{"formula": "hexagonal Cu2InGaO4", "sg": "No. 187", "xc": "BLYP+D3(BJ)", "electron effective mass [mₑ]": 0.44}
{"formula": "pyrite-type magnesium ditelluride", "sg": "No. 205", "case": "ε_biax = -1.5% in the (111) plane", "xc": "r²SCAN", "electron effective mass [mₑ]": 0.48}